First-principles data

With RPBE//rev-vdW-DF2, we obtain for SiH₂I₂(ads) → SiH₂I(ads) + I(ads) on Si-terminated Mo₃Si(110), N(CH₃)₂-precovered at 3.7 nm⁻² (1.35 nm² of surface per periodic cell) (remark: the layer rearranges into a higher form than its reference, and a lower one may exist; the search may have missed a lower arrangement of the layer) a reverse barrier height, Eb,rev, from products at infinite separation on the surface of 0.94 eV and a change in transition-state energy from the clean surface, with both energies relative to the gas of 1.28 eV.
With rev-vdW-DF2, we obtain for the ALD surface step NH₃* + I* → NH₂* + HI* on Mo(321) with 6.3 nm⁻² of preadsorbed I (1.11 nm² of surface per periodic cell) (remark: this method missed its lab check on clean surfaces' barriers; an adsorbed state may be short-lived) a reverse barrier height, Eb,rev, from products at infinite separation on the surface of 0.78 eV.
Calculations on the Si₃H₈* → SiH₃SiHSiH₃* + H* elementary reaction on Si-terminated PtSi ((011) facet, axes b < a < c) with an Si precoverage of 15.8 per nm² (1.58 nm² of surface per periodic cell) with r2SCAN+rVV10//rev-vdW-DF2 (remark: the same calculation in rev-vdW-DF2 missed its lab check on clean surfaces' barriers; the surface itself rearranges; the layer rearranges into a lower form than its reference; an adsorbed state may be short-lived; the search may have missed a lower arrangement of the layer) yield a reverse barrier height, Eb,rev, from products at infinite separation on the surface of 1.94 eV.
With RPBE//rev-vdW-DF2, we obtain for the reaction H2O2* → 2 OH* on Ir(111) precovered with 1.9 (Cp) per nm² (1.61 nm² cell) (remark: the layer has a lower arrangement that the search missed; the top lies below the separated reactants or products) a reverse barrier height, Eb,rev, from products at infinite separation on the surface of 2.32 eV.